First-principles data

Y₃Cu₂Si₄ in C2/m by r2SCAN → permittivity at 633 nm (ε1) 3.1, permittivity at 633 nm (ε2) 16
Ca₂CoO₄ in Immm by r2SCAN+U → permittivity at 633 nm (ε1) 3.8, permittivity at 633 nm (ε2) 5.6
Y₂HfRh₅Ga₂ in P4/mbm by r2SCAN → permittivity at 633 nm (ε1) -0.76, permittivity at 633 nm (ε2) 15
Cu₅AuZn₆ in Cmmm by r2SCAN → permittivity at 633 nm (ε1) -10, permittivity at 633 nm (ε2) 5.5
Ca₂MgN in R-3m by r2SCAN → permittivity at 633 nm (ε1) 4.2, permittivity at 633 nm (ε2) 7.9
RhCu in R-3m by r2SCAN → permittivity at 633 nm (ε1) -16, permittivity at 633 nm (ε2) 17
Cu₈Si in I4/mmm by r2SCAN → permittivity at 633 nm (ε1) -14, permittivity at 633 nm (ε2) 6.3
ZrPd₁₄In in P4/mmm by r2SCAN → permittivity at 633 nm (ε1) -6.9, permittivity at 633 nm (ε2) 21
ZrCoSi₃ in Cmmm by r2SCAN → permittivity at 633 nm (ε1) 9.3, permittivity at 633 nm (ε2) 20
Ca3Zn9Ga2 in Immm by r2SCAN → permittivity at 633 nm (ε1) -13, permittivity at 633 nm (ε2) 23
HfTiPdAu in P4mm by r2SCAN → permittivity at 633 nm (ε1) -0.81, permittivity at 633 nm (ε2) 19
MgPt2Zn2 in C2/m by r2SCAN → permittivity at 633 nm (ε1) -8.2, permittivity at 633 nm (ε2) 12